Simulation summary

crystal, space group, method, result
NaCaP, P4/nmm, r²SCAN, volume per atom 22.9 Å³ per atom
MgSn₂Sb₂, C2, r2SCAN+rVV10, net magnetization 0.00 μ_B/atom